{"compound": "Ru2CoNi3Al6", "space_group": "P3m1", "system": "neutral Al-on-Ni antisite defect (site 1 of 3), 36-atom host supercell", "method": "SOGGA", "density of states within about 0.4 eV of the Fermi energy [states/eV per atom]": 0.420}
{"compound": "4Hb-TaSe2", "space_group": "P63/mmc", "system": "Cl substituting for Se (site 1 of 2), 1 in 24", "method": "BEEF-vdW", "density of states within about 0.4 eV of the Fermi energy [states/eV per atom]": 0.577}